Simulation summary

Calculations on the (100) CeAsS surface in P4/nmm (t_film = 5.9 Å) with DFT-PBE yield a specific surface energy of 1.03 J m-2. Calculations on Co3Pd4 in C2/m with DFT (LDA) yield a density of states within about 0.2 eV of the Fermi energy of 1.060 states/eV per atom, a DOS spin polarization near E_F of -69.61 % and a highest spin magnetic moment among all atomic sites of 1.831 μB.